DFT results

At the HSE06 hybrid DFT level, Ca₃BPO₃ (P6₃/mmc) shows a computed bandgap energy of 3.40 eV.
According to HSE06 hybrid DFT, hexagonal Gd2O3 (P-3m1) (remark: doubtful: the k-points may have missed a band edge, or a crossing of bands) has a computed bandgap energy of 5.53 eV. Measurements on Gd2O3 (Ia-3) find a band gap of 5.3 eV (approximate).
According to PBE+D3(BJ), MgSn₅O₆ (P4mm) ((001) in-plane biaxial strain of +1.5%) has a computed bandgap energy of 0.68 eV.
At the DFT (PBE) level, TaTiSi₂ (Cmmm) ((010) in-plane biaxial strain of -0.8%) shows a computed bandgap energy of 0.00 eV.